DFT results

HSE06 run on 3R-MoS2 [R3m], Sc on Mo's site finished: distance between Sc and its nearest neighbor S in the -1 charge state = 2.49 Å, Sc off-site displacement, q = -1 = 0.01 Å, distance between Sc and its nearest neighbor S in the -2 charge state = 2.48 Å, Sc off-site displacement, q = -2 = 0.01 Å, distance between Sc and its nearest neighbor S in the -3 charge state = 2.48 Å, Sc off-site displacement, q = -3 = 0.01 Å